Calculated properties

Fe₃NiAl₄ (P4/mmm, No. 123) by r2SCAN -> theoretical bandgap energy 0.00 eV